DFT results

Bi$_2$InAu$_3$ (space group C2/m), Mg at the In position, 1 in 6 by vdW-DF3-opt2 (remark: doubtful: it includes the strain energy of another functional's geometry) => ΔE$_{sub}$ -0.5 eV
Nb$_8$Ta, thin (100)-oriented layer, about 10 Å thick, with Hf for the outermost Nb by optPBE-vdW => N(E) within ~0.2 eV of E$_F$ 1.256 states/eV per atom
SrAgBi (space group R-3m), (11-20) surface, 10.0 Å film by r²SCAN => N(E) within ~0.2 eV of E$_F$ 0.177 states/eV per atom
rock salt aluminium nitride, Mo at the Al position, 1 in 27 by GAM => calculated HOMO-LUMO energy gap ΔE$_{HL}$ 1.129 eV
geikielite (magnesium titanium trioxide) (space group R$\bar{3}$), Co at the Ti position, 1 in 8 by r2SCAN+rVV10 (remark: doubtful) => calculated widest band gap in the vicinity of the Fermi level 1.470 eV; vs lab value: undoped MgTiO3 (geikielite, R-3): band gap = 3.7 eV
AgAu$_2$Mn (space group I$\bar{4}$m2), Pd at the Ag position, 1 in 9 by GGA-PBEsol => ΔE$_{sub}$ -0.7 eV
TlCuHfS3 (space group Cmcm), (110) surface, 7.1 Å film by vdW-DF3-opt2 => calculated band gap E$_g$ 1.4 eV
Cu$_2$Ce$_2$Mg (space group P4/mbm), Ca at the Mg position, 1 in 6 by PBEsol+SOC => highest spin moment of any atom 0.130 μB, magnitude of the largest atomic orbital magnetic moment 0.092 μB
Sn$_5$Ge$_8$Si (space group Cm), Sb at the Sn position (site 2 of 5), 1 in 15 by PET-OMat-S+D3(BJ) (machine-learned potential) => ΔE$_{sub}$ 0.4 eV
RhIr (space group Pmmn) by r²SCAN => volume 14 A^3/atom
In3Ga4AlN8 (space group Pm), neutral In interstitial, 32-atom cell, from the pure elements by GGA-PBEsol => energy of formation 6.3 eV
Ni$_4$Co$_3$Fe$_2$ (001) (space group C2/m), 10.5 Å film by HSE => calculated band gap E$_g$ 0.0 eV
BiSr$_3$O$_6$ (space group R$\bar{3}$), Ba at the Sr position (site 2 of 2), 16.7% Ba by HSE => N(E) within ~0.4 eV of E$_F$ 0.827 states/eV per atom
HfNbCSn, thin (10$\bar{1}$0)-oriented layer, about 8 Å thick by optB86b-vdW => N(E) within ~0.2 eV of E$_F$ 0.722 states/eV per atom
AuNiPd$_2$ (11$\bar{2}$0) (space group R$\bar{3}$m), 8.3 Å film by r²SCAN => net magnetization 0.4 μB per atom
Li3ZnSc8Ni4 (space group I4/mmm) by GGA-PBEsol => volume 17 A^3/atom
NbHf$_2$Al$_4$C$_6$ (space group R$\bar{3}$m), W at the Hf position, 1 in 8 by SevenNet-l3i5 (machine-learned potential) => ΔE$_{sub}$ 2.7 eV
Cr$_8$W (110) (space group I4/mmm), 12.1 Å film by TASK => E$_{vac}$ − E$_F$ 4.4 eV
ordered LaFeSi$_{1.25}$Ge$_{0.75}$ (space group Cm) by r2SCAN+rVV10 (remark: doubtful: it includes the strain energy of another functional's geometry) => E$_f$ -0.5 eV/atom
Zn$_2$HfY (space group P4/mmm), Li at the Zn position, 1 in 16 by r2SCAN+rVV10 => ΔE$_{sub}$ 1.0 eV
Al$_5$W (space group P6$_3$22), Sn at the Al position (site 1 of 3), 1 in 30 by MS-B86bl (remark: doubtful: it includes the strain energy of another functional's geometry) => ΔE$_{sub}$ 1.3 eV
Rh4CuZn3 (space group I4/mmm) by r²SCAN => unit-cell parameter a 4.206 angstrom, lattice parameter c 11.91 angstrom
TaWCo3 (space group Cc) by GGA-PBEsol => volume 13 A^3/atom
Pt$_2$CoRh (space group R$\bar{3}$m) by LDA (remark: doubtful: it includes the strain energy of another functional's geometry) => E$_f$ 0.0 eV/atom
Bi$_4$In$_2$Ba$_3$ (010) (space group C2/m), 7.4 Å film by HSE => calculated band gap E$_g$ 0.5 eV
IrTa$_3$ (space group Pm$\bar{3}$n), Mn at the Ta position, 1 in 24 by r²SCAN => N(E) within ~0.4 eV of E$_F$ 0.528 states/eV per atom, degree of spin polarisation around E$_F$ 8.58 %, net μ$_{spin}$ per cell 2.107 μB, highest spin moment of any atom 3.011 μB
AlCo$_3$Si$_5$ (space group C2/c) by r²SCAN => E$_f$ -0.4 eV/atom
LiLa2AuO2Se2 (space group P-4m2) by HSE => unit-cell parameter a 4.110 angstrom, lattice parameter c 9.124 angstrom, ρ 7.238 g cm⁻³, average distance from each atom to its closest neighbor 2.517 angstrom, average distance between Au and its 8 nearest neighbours 2.780 angstrom
ordered Sc$_2$Zn$_3$Si$_{0.5}$Ge$_{0.5}$ (space group Fmm2) by HSE => E$_f$ -0.5 eV/atom
AsP3 (space group R3) by HSE => calculated band gap E$_g$ 1.7 eV
AuKS$_3$ (space group C2/c) by GGA-PBEsol => CBM effective mass 0.87 m_e
ordered La$_7$In$_{0.5}$Al$_{0.5}$ (space group P4/mmm), neutral In interstitial, 32-atom cell, from the pure elements by PET-OMAD-S (machine-learned potential) => energy of formation -0.7 eV